DFT results

compound, space group, system, theory, lowest optical phonon at the zone centre (negative if imaginary) [cm⁻¹]
Mg4Au3Ga, R-3m, -, PET-OMAD-S (machine-learned potential), 46.24
NpO2F2, R-3m, +1% uniaxial strain along [11-20], rVV10, 84.49